Calculated properties

| crystal | symmetry | case | method | electron band mass [mₑ] |
|---|---|---|---|---|
| hexagonal BaS | #194 | - | DFT-r2SCAN | 0.53 |
| monoclinic FeRuP8 | #5 | - | DFT-r2SCAN | 0.53 |
| hexagonal ArAs2 | #194 | - | r2SCAN+D4 | 0.34 |
| P-Cu2WS4 | - | - | r2SCAN+rVV10 | 1.08 |
| tetragonal Th2PON | #119 | - | DFT-r2SCAN | 0.49 |
| CaSb2O6 | P321 | - | DFT-r2SCAN | 0.39 |
| tetragonal CdGeN2 | #122 | - | DFT-r2SCAN | 0.15 |
| calcite-type InBO3 | R-3c | - | DFT-r2SCAN | 0.45 |
| monoclinic In4N2S3 | #12 | - | r2SCAN+rVV10 | 0.13 |
| monoclinic NbS2Cl2 | #12 | - | DFT-r2SCAN | 1.90 |
| CrSBr | P42/mmc | - | DFT-r2SCAN | 0.27 |
| tetragonal RbMg4Sb3 | #123 | - | r2SCAN+rVV10 | 0.39 |
| tetragonal Na4Cd2As2O | #139 | - | DFT-r2SCAN | 0.11 |
| rhombohedral GaSiS | #166 | - | r2SCAN+rVV10 | 0.21 |
| monoclinic ZrSeS2 | #11 | carriers: electrons | HSE06 with spin-orbit coupling where it matters | 0.40 |
| hexagonal Tl2Si4O9 | #176 | - | DFT-r2SCAN | 0.76 |